Calculated properties

a collision-limit estimate on PBE0-D3(BJ) predicts that the gas-phase reaction HfMe(OMe)3 → Hf(OMe)3 + Me (remark: not checked against measurements) has a log₁₀ of the upper-bound high-pressure-limit rate coefficient in s⁻¹ at 200 °C of -14.6, a log₁₀ of the upper-bound high-pressure-limit rate coefficient in s⁻¹ at 300 °C of -8.6 and a log₁₀ of the upper-bound high-pressure-limit rate coefficient in s⁻¹ at 400 °C of -4.4.
a collision-limit estimate on r2SCAN-D4//PBE0-D3(BJ) predicts that the gas-phase reaction FeCpEt(CO)2 → FeCpEt(CO) + CO (remark: not checked against measurements; a ground state's spin is unsure) has a log₁₀ of the upper-bound high-pressure-limit rate coefficient in s⁻¹ at 200 °C of 0.1, a log₁₀ of the upper-bound high-pressure-limit rate coefficient in s⁻¹ at 300 °C of 3.2 and a log₁₀ of the upper-bound high-pressure-limit rate coefficient in s⁻¹ at 400 °C of 5.3.
a collision-limit estimate on PBE0-D3(BJ) gives the gas-phase reaction Te(NHMe)2 → Te(NHMe) + NHMe (remark: not checked against measurements) a log₁₀ of the upper-bound high-pressure-limit rate coefficient in s⁻¹ at 200 °C of -1.9, a log₁₀ of the upper-bound high-pressure-limit rate coefficient in s⁻¹ at 300 °C of 1.7 and a log₁₀ of the upper-bound high-pressure-limit rate coefficient in s⁻¹ at 400 °C of 4.3.
a collision-limit estimate on r2SCAN-D4//PBE0-D3(BJ) gives the gas-phase reaction LaFCl2 → LaCl2 + F (remark: not checked against measurements) a log₁₀ of the upper-bound high-pressure-limit rate coefficient in s⁻¹ at 200 °C of -56.6, a log₁₀ of the upper-bound high-pressure-limit rate coefficient in s⁻¹ at 300 °C of -43.9 and a log₁₀ of the upper-bound high-pressure-limit rate coefficient in s⁻¹ at 400 °C of -34.9.
a collision-limit estimate on ωB97M-V//PBE0-D3(BJ) gives the gas-phase reaction HfCl3(SH) → HfCl3 + SH (remark: not checked against measurements) a log₁₀ of the upper-bound high-pressure-limit rate coefficient in s⁻¹ at 200 °C of -25.6, a log₁₀ of the upper-bound high-pressure-limit rate coefficient in s⁻¹ at 300 °C of -18.2 and a log₁₀ of the upper-bound high-pressure-limit rate coefficient in s⁻¹ at 400 °C of -13.0.
a collision-limit estimate on CCSD(T)//PBE0-D3(BJ) predicts that the gas-phase reaction Mg(NHtBu)2 → Mg(NHtBu) + NHtBu (remark: not checked against measurements) has a log₁₀ of the upper-bound high-pressure-limit rate coefficient in s⁻¹ at 200 °C of -16.9, a log₁₀ of the upper-bound high-pressure-limit rate coefficient in s⁻¹ at 300 °C of -10.5 and a log₁₀ of the upper-bound high-pressure-limit rate coefficient in s⁻¹ at 400 °C of -5.9.
a collision-limit estimate on ωB97M(2)//PBE0-D3(BJ) predicts that the gas-phase reaction TaFCl4 → TaFCl3 + Cl (remark: not checked against measurements) has a log₁₀ of the upper-bound high-pressure-limit rate coefficient in s⁻¹ at 200 °C of -23.4, a log₁₀ of the upper-bound high-pressure-limit rate coefficient in s⁻¹ at 300 °C of -16.2 and a log₁₀ of the upper-bound high-pressure-limit rate coefficient in s⁻¹ at 400 °C of -11.2.
a collision-limit estimate on ωB97M(2)//PBE0-D3(BJ) gives the gas-phase reaction BCl2(NHtBu) → BCl2 + NHtBu (remark: not checked against measurements) a log₁₀ of the upper-bound high-pressure-limit rate coefficient in s⁻¹ at 200 °C of -40.3, a log₁₀ of the upper-bound high-pressure-limit rate coefficient in s⁻¹ at 300 °C of -29.8 and a log₁₀ of the upper-bound high-pressure-limit rate coefficient in s⁻¹ at 400 °C of -22.3.